Simulation summary

## TlAg3Se2 (C2/m)
r2SCAN+rVV10 results
net magnetic moment: 0.0 μB/atom

## PdY3 (Pnma)
DFT-r2SCAN results
density: 5.48 g/cm³
energy above competing phases: -12 meV/atom
cohesive energy: 4.60 eV/atom
states at Fermi level: 0.92 per eV per atom

## ZnY2O4 (I4/mmm)
DFT-r2SCAN results
volume: 13 Å³/atom

## delafossite AgScO2 (R-3m)
DFT-HSE06 results
calculated least direct gap: 4.15 eV